Simulation summary

a-Al$_2$O$_3$ with a surface OH coverage of 7.2 per nm², MoF6 adsorbed on a full inhibitor layer of bis(dimethylamino)dimethylsilane (bound by SiMe2(NMe2)2 + H* → SiC4H12N* + C2H7N; 1.8 per nm²), less one molecule per cell,, supercell area of 1.11 nm² / rev-vdW-DF2//r2SCAN+rVV10 (remark: not checked against measurements; includes a rearrangement of the surface; one patch of a glass that a learned potential made; the slab has a lower form) / molecular adsorption energy (negative if bound): -0.85 eV
bare Ru(0001), tris(dimethylamino)silane adsorbed on a full inhibitor layer of aniline (bound by aniline → C6H6N* + ½ H2; 1.9 per nm²), less one molecule per cell,, 1.57 nm² cell / r2SCAN+rVV10 (remark: not checked against measurements) / molecular adsorption energy (negative if bound): -1.41 eV
a-Si$_3$N$_4$ with an areal density of 4.3 per nm² for NH$_2$ and 4.3 per nm² for NH, tricarbonyl(trimethylenemethane)ruthenium adsorbed on a full inhibitor layer of benzoic acid (bound by PhCOOH + NH2* → C7H5O2* + NH3; 4.3 per nm²), supercell area of 1.16 nm² / r2SCAN+rVV10 (remark: not checked against measurements; one patch of a glass that a learned potential made; the slab has a lower form) / molecular adsorption energy (negative if bound): -0.49 eV
a-HfO$_2$ with a surface OH coverage of 6.7 per nm², tetrakis(dimethylamido)hafnium adsorbed on a full inhibitor layer of methanethiol (bound by MeSH + OH* → CH3S* + H2O; 3.3 per nm²), less one molecule per cell,, supercell area of 1.19 nm² / ωB97M-V//r2SCAN+rVV10 (remark: not checked against measurements; one patch of a glass that a learned potential made) / molecular adsorption energy (negative if bound): -1.33 eV
methylated a-SiO$_2$ (SiOCH model) with 2.8 Si-CH$_3$ and 1.4 OH per nm², HCOOH adsorbed, supercell area of 1.45 nm² / ωB97M-V//r2SCAN+rVV10 (remark: not checked against measurements; one patch of a glass that a learned potential made; the slab may have a lower form) / molecular adsorption energy (negative if bound): -0.77 eV
bare TiN(100), bis(ethylcyclopentadienyl)ruthenium adsorbed on a full inhibitor layer of benzenethiol (bound by PhSH → C6H5S* + ½ H2; 2.8 per nm²), less one molecule per cell,, 1.78 nm² cell / rev-vdW-DF2//r2SCAN+rVV10 (remark: not checked against measurements; its electronic state is in doubt) / molecular adsorption energy (negative if bound): -0.78 eV
bare W(110), tetrakis(dimethylamido)hafnium adsorbed on a full inhibitor layer of ethanethiol (bound by EtSH → C2H5S* + ½ H2; 6.1 per nm²), 1.48 nm² cell / rev-vdW-DF2//r2SCAN+rVV10 (remark: not checked against measurements) / molecular adsorption energy (negative if bound): -0.43 eV
a-Ta$_2$O$_5$ with a surface OH coverage of 4.7 per nm², HfCl4 adsorbed, supercell area of 1.27 nm² / r2SCAN+rVV10 (remark: not checked against measurements; one patch of a glass that a learned potential made; the slab has a lower form) / molecular adsorption energy (negative if bound): -2.21 eV